Calculated properties

1. Ga2In2N3As [Pmm2, #25]: PET-OMat-S (machine-learned potential) formation energy -0.06 eV per atom
2. Hg2ZrHf [P4mm, #99]: WC formation energy -0.14 eV per atom
3. ZrMn2As2 [I4/mmm]: TPSS (remark: doubtful: it includes the strain energy of another functional's geometry) formation energy -0.43 eV per atom
4. AlMo6Ge [Pm-3, #200]: HSE06 formation energy -0.22 eV per atom